Calculated properties

Crystal  Space group  System  Functional  Remark  Result
AgCrP₂Se₆  C2  two-dimensional (2D) nanosheet, 2 layers thick  rev-vdW-DF2  doubtful  direction-averaged hole mass mh (harmonic mean) 1.179 m0
YAl₂GaN₄  P2/m  -  r²SCAN  -  direction-averaged hole mass mh (harmonic mean) 0.460 m0
Cd₃TeSSe  Cm  -  r²SCAN  -  direction-averaged hole mass mh (harmonic mean) 0.288 m0; energy of mixing ΔE_mix (reference states: Cd₃S₂Se and Cd₃Te₂Se, both in space group Cm) 11.44 meV atom⁻¹
Sn₇ZnO₈  Cm  two-dimensional (2D) nanosheet, 2 layers thick  PBE+D3(BJ)  -  direction-averaged hole mass mh (harmonic mean) 1.860 m0